Simulation summary

| compound | system | functional | remark | result |
|---|---|---|---|---|
| interstitial Pt impurity in hydrogenated silicon carbonitride dielectric (amorphous SiCN:H, [H] = 39 at.%) | most stable site in each amorphous cell, cell-averaged | r2SCAN+rVV10 on r2SCAN geometries | not checked against measurements; the glass is a bond-switching model; charge or spin leaves the guest in some cells; inside a band | (2+/3+) charge transition level above the VBM -1.18 eV |
| a-In–Ga–Zn–O with cation ratio In:Ga:Zn = 5:1:6 | In atom (with a share of the trapped electrons; neighbours O at 2.12, 2.15, 2.16, 2.22 and 2.52 Å; nearest metal Zn at 2.94 Å; 4.73 Å from the defect) at interstitial H (charge -1; as a hydroxyl; nearest metals In at 2.6 Å, In at 2.6 Å, In at 2.6 Å, Ga at 2.7 Å and Zn at 2.9 Å) | LAK ΔSCF on r2SCAN geometries | not checked against measurements; a learned potential made the glass; it may ionize in a larger cell; metals trap two of the electrons, and in HSE06 such forms are almost never as stable as charge +1; includes a lasting rearrangement of the glass; without the cell's charged background, about 0.2 eV higher per unit of positive charge | XPS chemical shift ΔE$_b$ of the In 3d level relative to its mean in the defect-free film -0.55 eV |